{"compound": "reaction AlF* + H* → Al* + HF* on Al-terminated D023-ZrAl3(110)", "method": "harmonic transition-state theory on optB88-vdW//rev-vdW-DF2", "remark": "the same calculation in rev-vdW-DF2 missed its lab check on barriers; a lower path, on which other bonds change too, may exist", "log10 of the forward rate constant in s⁻¹ at 200 °C, per site at unit coverages": -9.3, "log10 of the forward rate constant in s⁻¹ at 300 °C, per site at unit coverages": -5.4, "log10 of the forward rate constant in s⁻¹ at 400 °C, per site at unit coverages": -2.6, "log10(k_rev/s⁻¹) at 300 °C, per site at unit coverages": 9.4}
{"compound": "the reaction MoCp2Cl2* → MoCp2Cl* + Cl* on Mo(110) precovered with 24.0 B per nm²", "system": "1.75 nm² cell", "method": "harmonic transition-state theory on optB88-vdW//rev-vdW-DF2", "remark": "the same calculation in rev-vdW-DF2 missed its lab check on clean surfaces' barriers; the search may have missed a lower arrangement of the layer; may be too fast, as any rise to the separated fragments isn't counted", "log10(k_f/s⁻¹) at 200 °C": 9.7, "log10(k_f/s⁻¹) at 300 °C": 10.3, "log10(k_f/s⁻¹) at 400 °C": 10.8, "log10 of the reactive sticking probability at 300 °C": 0.0}
{"compound": "elementary step AlH3(N(CH3)3)(ads) → AlH3(ads) + N(CH3)3(ads) on Ru(0001) bearing a F precoverage of 11.8 nm⁻²", "system": "supercell area of 1.02 nm²", "method": "harmonic transition-state theory on r²SCAN+rVV10//rev-vdW-DF2", "remark": "the same calculation in rev-vdW-DF2 missed its lab check on clean surfaces' barriers; an adsorbed state may be short-lived; it may split as it lands; only an estimate, as no saddle converged; may be too fast, as any rise to the separated fragments isn't counted", "log10(k_f/s⁻¹) at 200 °C": -16.6, "log10(k_f/s⁻¹) at 300 °C": -11.2, "log10(k_f/s⁻¹) at 400 °C": -7.4}
{"compound": "reaction Rh(C2H4)2(acac)* → Rh(CH3C(O)CHC(CH2)O)(C2H4)2* + H* on Rh(100)", "system": "acac: acetylacetonate", "method": "harmonic transition-state theory on optB88-vdW//rev-vdW-DF2", "remark": "the same calculation in rev-vdW-DF2 missed its lab check on barriers", "log10(k_f/s⁻¹) at 200 °C": 7.3, "log10(k_f/s⁻¹) at 300 °C": 8.3, "log10(k_f/s⁻¹) at 400 °C": 8.9, "log10(k_rev/s⁻¹) at 300 °C, per site at unit coverages": 1.6, "log10 of the reactive sticking probability at 300 °C": 0.0}
{"compound": "elementary step Al(N(CH3)3)(ads) → Al(ads) + N(CH3)3(ads) on the mixed Al/Ru-terminated RuAl(110) surface", "method": "harmonic transition-state theory on RPBE//rev-vdW-DF2", "log10(k_f/s⁻¹) at 200 °C": 4.0, "log10(k_f/s⁻¹) at 300 °C": 5.6, "log10(k_f/s⁻¹) at 400 °C": 6.7, "log10(k_rev/s⁻¹) at 300 °C, per site at unit coverages": 10.9}
{"compound": "cleavage of SiH3N(CH3)2* into SiH2N(CH3)2* and H* on CsCl-structured RuSi(110) with Ru/Si termination and 7.2 preadsorbed Cl per nm²", "system": "supercell area of 0.97 nm²", "method": "harmonic transition-state theory on RPBE//rev-vdW-DF2", "remark": "the surface itself rearranges; the layer rearranges into a higher form than its reference, and a lower one may exist; the barrier may be too high, as the path starts above the reactants' lowest state; may be too fast, as any rise to the separated fragments isn't counted; the reactant is unbound in this method, so this means little", "log10(k_f/s⁻¹) at 200 °C": 7.7, "log10(k_f/s⁻¹) at 300 °C": 8.7, "log10(k_f/s⁻¹) at 400 °C": 9.4}
{"compound": "reaction Al(C2H5)(dmap)* → Al(dmap)* + C2H5* on Al-terminated Ni2Al3(10-11)", "system": "dmap: 1-dimethylamino-2-propoxide", "method": "harmonic transition-state theory on RPBE//rev-vdW-DF2", "log10(k_f/s⁻¹) at 200 °C": 3.6, "log10(k_f/s⁻¹) at 300 °C": 5.1, "log10(k_f/s⁻¹) at 400 °C": 6.3, "log10(k_rev/s⁻¹) at 300 °C, per site at unit coverages": 3.3}
{"compound": "the reaction WOF4* → WOF3* + F* on Si-terminated tetragonal WSi2(112) precovered with 4.8 CH3 per nm²", "system": "1.24 nm² cell", "method": "harmonic transition-state theory on RPBE//rev-vdW-DF2", "remark": "the layer rearranges into a higher form than its reference, and a lower one may exist; may be too fast, as any rise to the separated fragments isn't counted", "log10(k_f/s⁻¹) at 200 °C": -10.4, "log10(k_f/s⁻¹) at 300 °C": -6.5, "log10(k_f/s⁻¹) at 400 °C": -3.8, "base-10 logarithm of the reaction probability per incident gas molecule at 300 °C, if not blocked by the layer": -23.1}
{"compound": "AlH(CH3)2* → AlH(CH3)* + CH3* on hfac-precovered (2.2 nm⁻²) Al-terminated θ-CuAl2(001)", "system": "1.83 nm² cell, hfac: hexafluoroacetylacetonate", "method": "harmonic transition-state theory on optB88-vdW//rev-vdW-DF2", "remark": "the same calculation in rev-vdW-DF2 missed its lab check on clean surfaces' barriers; the layer rearranges into a lower form than its reference; counts from the reactant's rearranged layer; the search may have missed a lower arrangement of the layer", "log10(k_f/s⁻¹) at 200 °C": 10.4, "log10(k_f/s⁻¹) at 300 °C": 10.9, "log10(k_f/s⁻¹) at 400 °C": 11.2}
{"compound": "reaction CH4* → CH3* + H* on Al-terminated γ-TiAl(110) precovered with 10.2 CH3 per nm²", "system": "supercell area of 1.37 nm²", "method": "harmonic transition-state theory on rev-vdW-DF2", "remark": "this method missed its lab check on clean surfaces' barriers; the surface itself rearranges; the layer rearranges into a lower form than its reference; the layer has a lower arrangement that the search missed; counts from the reactant's rearranged layer; may include a further rebuilding of the surface", "log10(k_f/s⁻¹) at 200 °C": -13.2, "log10(k_f/s⁻¹) at 300 °C": -9.3, "log10(k_f/s⁻¹) at 400 °C": -6.6}
{"compound": "SiH4* → SiH3* + H* on the Si-terminated NbSi2(10-12) surface with 7.8 CH3O/nm² preadsorbed", "system": "supercell area of 1.53 nm²", "method": "harmonic transition-state theory on optB88-vdW//rev-vdW-DF2", "remark": "the same calculation in rev-vdW-DF2 missed its lab check on clean surfaces' barriers; the surface itself rearranges; an adsorbed state may be short-lived; it may split as it lands; the layer rearranges into a higher form than its reference, and a lower one may exist; no saddle was found on the path", "log10(k_f/s⁻¹) at 200 °C": 2.0, "log10(k_f/s⁻¹) at 300 °C": 3.3, "log10(k_f/s⁻¹) at 400 °C": 4.3}
{"compound": "dissociation of adsorbed Ir(CH2CHCH2)(CO)3 into adsorbed Ir(CH2CCH2)(CO)3 and H on NH-precovered Ir(211) (7.7 NH per nm²)", "system": "supercell area of 1.82 nm²", "method": "harmonic transition-state theory on RPBE//rev-vdW-DF2", "remark": "an adsorbed state may be short-lived; it may split as it lands; the barrier may be far too high, as the path may not begin at the reactant's lowest pose; may be too fast, as any rise to the separated fragments isn't counted", "log10(k_f/s⁻¹) at 200 °C": 9.9, "log10(k_f/s⁻¹) at 300 °C": 10.4, "log10(k_f/s⁻¹) at 400 °C": 10.9}